Calculations on the tetragonal Zr2Ni2InSb(101) surface (I-42d, No. 122) (half a layer of Ni termination above ZrSb, from the bulk band edges) with DFT-r2SCAN yield an ionisation energy of 4.27 eV.